Simulation summary

crystal  system  method  remark  defect level (+1/-1) above E_V of 4H-SiC [eV]
interstitial H near the interface of nitrided SiO2 on 4H-SiC(11-20)  0.2 Å into the 4H-SiC from interface 1, bonded to 1 N at charge +1, bonded to 1 Si at charge -1  TASK  one site in one model; the same calculation in HSE06 missed its lab check  2.27